Computed values

With HSE06, we obtain for Ga$_{2}$AlCu$_{3}$Te$_{6}$ in Cm (Cm order with 40% unlike pairs) (remark: doubtful: it includes the strain energy of another functional's geometry) an energy relative to the P31m ordering of -15.55 meV/atom.